When amorphous indium tin oxide (In:Sn = 9:1 in atomic ratio) with interstitial hydrogen (site-averaged) is calculated with DFT-r2SCAN (remark: a learned potential made the glass; probably too shallow; leaves out levels buried in the valence band, so may be too shallow), the filled Kohn-Sham level of H relative to the conduction band minimum (charge -1) is -0.67 eV.